formula; symmetry; functional; result
Sc2TiSnC (scandium titanium tin carbide); P4/mmm; r2SCAN; "Sn 5p electron count per atom (filled states) 3.3; occupied Sn 5p band centre relative to EF -2.91 eV; C 2p electron count per atom (filled states) 3.5; occupied C 2p band centre relative to EF -3.25 eV"
Ra2Cu3O4Cl2; I4/mmm; r2SCAN+U; "Cu 3d electron count per atom (filled states) 9.2; occupied Cu 3d band centre relative to the VBM -4.39 eV; O 2p electron count per atom (filled states) 5.3; occupied O 2p band centre relative to the VBM -3.36 eV; Cl 3p electron count per atom (filled states) 5.8; occupied Cl 3p band centre relative to the VBM -3.37 eV"
intermetallic TiNbFe2; P4/mmm; r2SCAN; "Ti 3d electron count per atom (filled states) 2.9; occupied Ti 3d band centre relative to EF -1.98 eV; Nb 4d electron count per atom (filled states) 4.4; occupied Nb 4d band centre relative to EF -2.68 eV; Fe 3d electron count per atom (filled states) 6.8; occupied Fe 3d band centre relative to EF -2.14 eV"
intermetallic MgHfRh2; P4/mmm; r2SCAN; "Hf 5d electron count per atom (filled states) 2.9; occupied Hf 5d band centre relative to EF -3.34 eV; Rh 4d electron count per atom (filled states) 8.5; occupied Rh 4d band centre relative to EF -2.96 eV"
Bi10Te3 (bismuth telluride); R-3m; r2SCAN+rVV10; "Te 5p electron count per atom (filled states) 4.3; occupied Te 5p band centre relative to EF -3.17 eV"
intermetallic Y2AgSn; P21/m; r2SCAN; "Sn 5p electron count per atom (filled states) 3.4; occupied Sn 5p band centre relative to EF -2.18 eV"
La2Pd2SbAs; P-6m2; r2SCAN; "Sb 5s electron count per atom (filled states) 1.4; occupied Sb 5s band centre relative to EF -10.19 eV; Sb 5p electron count per atom (filled states) 3.7; occupied Sb 5p band centre relative to EF -3.20 eV; As 4s electron count per atom (filled states) 1.5; occupied As 4s band centre relative to EF -11.51 eV"
C12H15Cl2NO4; P-1; r2SCAN+rVV10; "N 2p electron count per atom (filled states) 3.6; occupied N 2p band centre relative to the VBM -7.30 eV; Cl 3p electron count per atom (filled states) 5.1; occupied Cl 3p band centre relative to the VBM -3.34 eV"
LaNiRhGaSb; P4/nmm; r2SCAN; "Rh 4d electron count per atom (filled states) 8.4; occupied Rh 4d band centre relative to EF -2.72 eV; Ga 4s electron count per atom (filled states) 1.2; occupied Ga 4s band centre relative to EF -6.36 eV; Ga 4p electron count per atom (filled states) 2.3; occupied Ga 4p band centre relative to EF -2.64 eV"
Co2Fe3Ti(PO4)6; R3; r2SCAN+U; "Co 3d electron count per atom (filled states) 7.0; occupied Co 3d band centre relative to the VBM -3.57 eV; Fe 3d electron count per atom (filled states) 5.6; occupied Fe 3d band centre relative to the VBM -5.60 eV; Ti 3d electron count per atom (filled states) 1.9; occupied Ti 3d band centre relative to the VBM -4.13 eV"
Ba2ThPuO6 (barium thorium plutonium oxide); C2/m; r2SCAN+U; "Pu 6d electron count per atom (filled states) 1.5; occupied Pu 6d band centre relative to the VBM -3.40 eV; Pu 5f electron count per atom (filled states) 4.8; occupied Pu 5f band centre relative to the VBM -1.33 eV; O 2p electron count per atom (filled states) 4.9; occupied O 2p band centre relative to the VBM -2.63 eV"
Sc2V4Al3C3 (scandium vanadium aluminum carbide); C2/c; r2SCAN; "Sc 3d electron count per atom (filled states) 1.9; occupied Sc 3d band centre relative to EF -2.41 eV; V 3d electron count per atom (filled states) 3.9; occupied V 3d band centre relative to EF -2.48 eV; Al 3p electron count per atom (filled states) 2.5; occupied Al 3p band centre relative to EF -3.21 eV"
C10H12N2O2; P21; r2SCAN+rVV10; "C 2p electron count per atom (filled states) 2.7; occupied C 2p band centre relative to the VBM -5.66 eV; H 1s electron count per atom (filled states) 0.7; occupied H 1s band centre relative to the VBM -5.93 eV; O 2p electron count per atom (filled states) 4.5; occupied O 2p band centre relative to the VBM -4.11 eV"
Nd3Ti4O12 (neodymium titanium oxide); Pnma; r2SCAN+U; "Nd 5d electron count per atom (filled states) 1.2; occupied Nd 5d band centre relative to the VBM -5.27 eV; Ti 3d electron count per atom (filled states) 2.0; occupied Ti 3d band centre relative to the VBM -5.24 eV; O 2p electron count per atom (filled states) 4.9; occupied O 2p band centre relative to the VBM -4.68 eV"
YCo2SiB; I4mm; r2SCAN; "Y 4d electron count per atom (filled states) 2.2; occupied Y 4d band centre relative to EF -3.17 eV; Co 3d electron count per atom (filled states) 7.9; occupied Co 3d band centre relative to EF -2.14 eV; Si 3p electron count per atom (filled states) 2.9; occupied Si 3p band centre relative to EF -3.65 eV"
intermetallic SrAgAu2In; I-4m2; r2SCAN; "Ag 4d electron count per atom (filled states) 9.8; occupied Ag 4d band centre relative to EF -4.81 eV; Au 5d electron count per atom (filled states) 9.8; occupied Au 5d band centre relative to EF -4.66 eV; In 5s electron count per atom (filled states) 1.5; occupied In 5s band centre relative to EF -5.42 eV"